Simulation summary

formula & case & functional & remark & ΔE$_{rxn}$ (species adsorbed separately) [eV] \\
\hline
elementary step *BOC(CH$_{3}$)(CHC(CH$_{3}$)(O)) → *acac + *B over Ru(10$\bar{1}$1) & acac: acetylacetonate & r2SCAN+rVV10//rev-vdW-DF2 & not checked against measurements & -0.27 \\
splitting of Zn(C$_{2}$H$_{5}$)$_{2}$* into co-products Zn(C$_{2}$H$_{5}$)* and C$_{2}$H$_{5}$* on the (110) face of molybdenum & - & optB88-vdW//rev-vdW-DF2 & this method puts whole depositions too far uphill & -0.76 \\